Calculations on Mn2S4Tl (space group No. 10) with r2SCAN+U yield a magnetic moment per atom of 1.00 μB/atom. Calculations on BiCu3Se4 (space group No. 121) with Boltzmann equation in r2SCAN+rVV10 yield a Wigner coherence term as a fraction of the total lattice thermal conductivity at 300 K (r2SCAN, Boltzmann transport) of 5.00 % and a mean phonon Γ/ω at 300 K (r2SCAN BTE) of 2.70 %.